| formula | case | theory | remark | initial-state contribution to the In 1s binding energy shift from the average over In atoms in the defect-free film [eV] | initial-state In 1s core-level binding energy shift relative to the same atom in the defect-free structure [eV] |
|---|---|---|---|---|---|
| amorphous In2O3 | In atom (bonded to 6 O; 3.90 Å from the defect) at interstitial H (charge -1; as H on metal; nearest metals In at 1.9 Å, In at 2.0 Å, In at 2.8 Å, In at 3.3 Å and In at 3.6 Å) | r2SCAN | not checked against measurements; a learned potential made the glass; usually not the lowest form at this charge; without the cell's charged background, about 0.2 eV higher per unit of positive charge; with the core hole its sign may differ | -0.06 | -0.09 |
| amorphous ternary oxide containing indium and zinc in a mole ratio of 2 to 1 | In atom (bonded to 5 O and 1 H; to 5 O without the defect; 1.93 Å from the defect) at an O vacancy with one H 2.5 Å away (charge -1; as H on metal; the missing O was bonded to 4 In; the metals nearest to the vacant site are In at 1.6 Å, In at 1.9 Å, In at 2.4 Å, In at 2.6 Å and Zn at 3.6 Å) | r2SCAN | not checked against measurements; a learned potential made the glass; it may ionize in a larger cell; metals trap two of the electrons, and in HSE06 such forms are almost never as stable as charge +1; without the cell's charged background, about 0.2 eV higher per unit of positive charge; with the core hole its sign may differ | 0.07 | -0.29 |
| amorphous ternary oxide containing indium and gallium in a mole ratio of 1 to 1 | In atom (bonded to 5 O; 3.39 Å from the defect) at an O vacancy holding one H (charge +1; as H on metal; the missing O was bonded to 1 In and 2 Ga; nearest metals Ga at 1.6 Å, In at 2.2 Å, Ga at 2.8 Å, In at 3.4 Å and Ga at 3.6 Å) | r2SCAN | not checked against measurements; a learned potential made the glass; includes a lasting rearrangement of the glass; without the cell's charged background, about 0.2 eV higher per unit of positive charge; with the core hole its sign may differ | -0.04 | 0.02 |
| amorphous In-Zn oxide (In:Zn = 5:1) | In atom (bonded to 6 O; 3.15 Å from the defect) at an O vacancy holding two H (charge +2; as one H on metal and a hydroxyl; the missing O was bonded to 3 In; nearest metals In at 1.9 Å, In at 2.2 Å, In at 2.7 Å, In at 3.1 Å and In at 3.3 Å) | r2SCAN | not checked against measurements; a learned potential made the glass; without the cell's charged background, about 0.2 eV higher per unit of positive charge; with the core hole its sign may differ | -0.46 | 0.12 |
| amorphous indium gallium zinc oxide with an atomic ratio of In:Ga:Zn = 1:2:1 | In atom (bonded to 4 O; to 5 O without the defect; 2.64 Å from the defect) at an O vacancy holding one H (charge +1; as H on metal; the missing O was bonded to 1 In, 1 Ga and 1 Zn; nearest metals Ga at 1.8 Å, Zn at 2.3 Å, In at 2.6 Å, Ga at 3.2 Å and Zn at 3.3 Å) | r2SCAN | not checked against measurements; a learned potential made the glass; without the cell's charged background, about 0.2 eV higher per unit of positive charge; with the core hole its sign may differ | 0.83 | 0.63 |
| amorphous ternary oxide containing indium and zinc in a mole ratio of 1 to 2 | In atom (bonded to 5 O; 2.67 Å from the defect) at interstitial H (charge -1; as a hydroxyl; nearest metals Zn at 2.7 Å, In at 2.7 Å, Zn at 2.8 Å, Zn at 3.1 Å and Zn at 3.1 Å) | r2SCAN | not checked against measurements; a learned potential made the glass; it may ionize in a larger cell; metals trap two of the electrons, and in HSE06 such forms are almost never as stable as charge +1; includes a lasting rearrangement of the glass; without the cell's charged background, about 0.2 eV higher per unit of positive charge; with the core hole its sign may differ | 0.25 | 0.03 |
| amorphous In-Ga-Zn oxide (In:Ga:Zn = 2:1:2) | In atom (bonded to 5 O; 3.13 Å from the defect) at interstitial H (charge -1; as H on metal; nearest metals Ga at 1.6 Å, Ga at 1.9 Å, Zn at 3.1 Å, In at 3.1 Å and Ga at 3.4 Å) | r2SCAN | not checked against measurements; a learned potential made the glass; usually not the lowest form at this charge; includes a lasting rearrangement of the glass; without the cell's charged background, about 0.2 eV higher per unit of positive charge; with the core hole its sign may differ | 0.08 | -0.03 |
| amorphous indium gallium zinc oxide with an atomic ratio of In:Ga:Zn = 10:1:1 | In atom (bonded to 5 O; 3.94 Å from the defect) at interstitial H (charge +1; as a hydroxyl; nearest metals In at 2.5 Å, In at 2.6 Å, In at 2.6 Å, In at 2.7 Å and In at 3.2 Å) | r2SCAN | not checked against measurements; a learned potential made the glass; without the cell's charged background, about 0.2 eV higher per unit of positive charge; with the core hole its sign may differ | 0.09 | 0.03 |
| amorphous InGaZnO4 | In atom (bonded to 5 O; to 6 O without the defect; 2.37 Å from the defect) at an O vacancy with one H 4.1 Å away (charge -1; as H on metal; the missing O was bonded to 2 Ga and 1 Zn; the metals nearest to the vacant site are In at 2.0 Å, In at 2.1 Å, In at 2.4 Å, Ga at 2.8 Å and Ga at 3.5 Å) | r2SCAN | not checked against measurements; a learned potential made the glass; it may ionize in a larger cell; metals trap two of the electrons, and in HSE06 such forms are almost never as stable as charge +1; without the cell's charged background, about 0.2 eV higher per unit of positive charge; with the core hole its sign may differ | 0.26 | 0.17 |
| amorphous In-Ga oxide (In:Ga = 2:1) | In atom (bonded to 6 O; 3.87 Å from the defect) at an O vacancy (charge +2; the missing O was bonded to 2 In and 1 Ga; nearest metals Ga at 2.0 Å, In at 2.3 Å, In at 2.6 Å, Ga at 2.9 Å and Ga at 3.7 Å) | r2SCAN | not checked against measurements; a learned potential made the glass; without the cell's charged background, about 0.2 eV higher per unit of positive charge; with the core hole its sign may differ | -0.18 | 0.06 |
| amorphous indium gallium zinc oxide with an atomic ratio of In:Ga:Zn = 1:4:1 | In atom (neighbours O at 2.18, 2.20, 2.21, 2.26 and 2.47 Å; H at 1.78 Å; nearest metal Zn at 3.24 Å; 1.78 Å from the defect) at an O vacancy holding two H (charge 0; as two H on metals; the missing O was bonded to 1 In, 1 Ga and 1 Zn; nearest metals Zn at 2.1 Å, Ga at 2.2 Å, In at 2.6 Å, Ga at 2.8 Å and Zn at 3.1 Å) | r2SCAN | not checked against measurements; a learned potential made the glass; with the core hole its sign may differ | -0.03 | -0.32 |
| amorphous ternary oxide containing indium and zinc in a mole ratio of 1 to 5 | In atom (bonded to 4 O; 3.23 Å from the defect) at an O vacancy (charge +2; the missing O was bonded to 4 Zn; nearest metals Zn at 2.1 Å, Zn at 2.4 Å, Zn at 2.5 Å, Zn at 3.1 Å and Zn at 3.2 Å) | r2SCAN | not checked against measurements; a learned potential made the glass; includes a lasting rearrangement of the glass; without the cell's charged background, about 0.2 eV higher per unit of positive charge; with the core hole its sign may differ | 0.13 | -0.20 |
| amorphous In-Zn oxide (In:Zn = 1:3) | In atom (bonded to 4 O and 1 H; to 5 O without the defect; 2.02 Å from the defect) at an O vacancy holding one H (charge +1; as H on metal; the missing O was bonded to 1 In and 3 Zn; nearest metals Zn at 1.8 Å, In at 2.1 Å, Zn at 2.5 Å, Zn at 2.6 Å and Zn at 2.9 Å) | r2SCAN | not checked against measurements; a learned potential made the glass; without the cell's charged background, about 0.2 eV higher per unit of positive charge; with the core hole its sign may differ | 0.12 | 0.45 |
| amorphous indium gallium zinc oxide with an atomic ratio of In:Ga:Zn = 2:3:1 | In atom (bonded to 4 O; to 5 O without the defect; 2.44 Å from the defect) at an O vacancy holding one H (charge +1; as H on metal; the missing O was bonded to 2 In and 2 Ga; nearest metals Ga at 1.9 Å, Ga at 2.2 Å, In at 2.4 Å, In at 2.4 Å and Zn at 3.5 Å) | r2SCAN | not checked against measurements; a learned potential made the glass; without the cell's charged background, about 0.2 eV higher per unit of positive charge; with the core hole its sign may differ | 0.56 | 0.48 |
| amorphous indium gallium zinc oxide with an atomic ratio of In:Ga:Zn = 3:2:1 | In atom (bonded to 6 O; to 7 O without the defect; 2.64 Å from the defect) at an O vacancy (charge 0; the missing O was bonded to 3 In and 1 Ga; nearest metals Ga at 1.6 Å, In at 2.0 Å, In at 2.6 Å, In at 2.6 Å and In at 3.6 Å) | r2SCAN | not checked against measurements; a learned potential made the glass; with the core hole its sign may differ | 0.43 | 0.13 |
| amorphous In-Ga-Zn oxide (In:Ga:Zn = 3:1:1) | In atom (with a share of the trapped electrons; neighbours O at 2.17, 2.22, 2.26, 2.29 and 2.34 Å; nearest metal In at 2.86 Å; 1.82 Å from the defect) at an O vacancy with one H 2.8 Å away (charge -1; as H on metal; the missing O was bonded to 3 In; the metals nearest to the vacant site are In at 1.6 Å, In at 1.8 Å, In at 2.3 Å, In at 3.2 Å and Ga at 3.6 Å) | r2SCAN | not checked against measurements; a learned potential made the glass; it may ionize in a larger cell; metals trap two of the electrons, and in HSE06 such forms are almost never as stable as charge +1; without the cell's charged background, about 0.2 eV higher per unit of positive charge; with the core hole its sign may differ | 0.17 | 0.60 |
| amorphous indium gallium zinc oxide with an atomic ratio of In:Ga:Zn = 5:1:6 | In atom (bonded to 5 O; to 6 O without the defect; 2.65 Å from the defect) at an O vacancy (charge 0; the missing O was bonded to 1 In, 1 Ga and 2 Zn; nearest metals Ga at 1.4 Å, Zn at 1.6 Å, Zn at 1.7 Å, In at 2.7 Å and Zn at 3.3 Å) | r2SCAN | not checked against measurements; a learned potential made the glass; with the core hole its sign may differ | -0.01 | 0.06 |
| amorphous indium gallium zinc oxide with an atomic ratio of In:Ga:Zn = 2:1:1 | In atom (bonded to 5 O; 3.45 Å from the defect) at an O vacancy with one H 2.9 Å away (charge -1; as H on metal; the missing O was bonded to 2 In, 1 Ga and 1 Zn; the metals nearest to the vacant site are Ga at 1.6 Å, In at 1.9 Å, Zn at 2.3 Å, In at 2.3 Å and Zn at 3.0 Å) | r2SCAN | not checked against measurements; a learned potential made the glass; it may ionize in a larger cell; metals trap two of the electrons, and in HSE06 such forms are almost never as stable as charge +1; without the cell's charged background, about 0.2 eV higher per unit of positive charge; with the core hole its sign may differ | -0.04 | -0.27 |
| amorphous In-Ga-Zn oxide (In:Ga:Zn = 4:1:1) | In atom (with a share of the trapped electrons; neighbours O at 2.10, 2.13 and 2.14 Å; nearest metal In at 2.74 Å; 3.69 Å from the defect) at interstitial H (charge -1; as a hydroxyl; nearest metals Zn at 2.5 Å, In at 2.5 Å, In at 2.7 Å, In at 2.8 Å and In at 3.0 Å) | r2SCAN | not checked against measurements; a learned potential made the glass; metals trap two of the electrons, and in HSE06 such forms are almost never as stable as charge +1; includes a lasting rearrangement of the glass; without the cell's charged background, about 0.2 eV higher per unit of positive charge; with the core hole its sign may differ | 0.44 | 0.31 |
| amorphous In-Ga-Zn oxide (In:Ga:Zn = 4:2:3) | In atom (bonded to 6 O; 3.91 Å from the defect) at an O vacancy (charge 0; the missing O was bonded to 1 In, 1 Ga and 1 Zn; nearest metals Ga at 1.7 Å, Zn at 1.9 Å, In at 2.4 Å, Zn at 3.0 Å and Zn at 3.5 Å) | r2SCAN | not checked against measurements; a learned potential made the glass; with the core hole its sign may differ | -0.21 | 0.01 |
| amorphous ternary oxide containing indium and zinc in a mole ratio of 1 to 1 | In atom (bonded to 6 O; 3.84 Å from the defect) at an O vacancy with one H 2.0 Å away (charge -1; as H on metal; the missing O was bonded to 3 In and 1 Zn; the metals nearest to the vacant site are Zn at 1.5 Å, In at 2.0 Å, In at 2.3 Å, In at 2.8 Å and In at 3.0 Å) | r2SCAN | not checked against measurements; a learned potential made the glass; it may ionize in a larger cell; metals trap two of the electrons, and in HSE06 such forms are almost never as stable as charge +1; without the cell's charged background, about 0.2 eV higher per unit of positive charge; with the core hole its sign may differ | 0.10 | -0.04 |
| amorphous In-Ga oxide (In:Ga = 3:1) | In atom (bonded to 6 O; 2.92 Å from the defect) at interstitial H (charge -1; as H on metal; nearest metals In at 1.8 Å, Ga at 2.1 Å, In at 2.7 Å, In at 2.9 Å and In at 3.3 Å) | r2SCAN | not checked against measurements; a learned potential made the glass; usually not the lowest form at this charge; without the cell's charged background, about 0.2 eV higher per unit of positive charge; with the core hole its sign may differ | 0.27 | -0.09 |
| amorphous ternary oxide containing indium and gallium in a mole ratio of 1 to 2 | In atom (with a share of the trapped electrons; neighbours O at 2.06, 2.28, 2.43 and 2.48 Å; nearest metal Ga at 2.70 Å; 1.53 Å from the defect) at an O vacancy (charge 0; the missing O was bonded to 1 In and 2 Ga; nearest metals Ga at 1.5 Å, In at 1.5 Å, Ga at 2.5 Å, Ga at 3.3 Å and In at 3.4 Å) | r2SCAN | not checked against measurements; a learned potential made the glass; with the core hole its sign may differ | 0.38 | 0.19 |
| amorphous indium gallium zinc oxide with an atomic ratio of In:Ga:Zn = 2:1:3 | In atom (bonded to 5 O; 3.68 Å from the defect) at interstitial H (charge -1; as a hydroxyl; nearest metals Zn at 2.5 Å, Zn at 2.5 Å, In at 2.7 Å, Ga at 2.7 Å and Zn at 3.2 Å) | r2SCAN | not checked against measurements; a learned potential made the glass; it may ionize in a larger cell; metals trap two of the electrons, and in HSE06 such forms are almost never as stable as charge +1; without the cell's charged background, about 0.2 eV higher per unit of positive charge; with the core hole its sign may differ | 0.62 | 0.06 |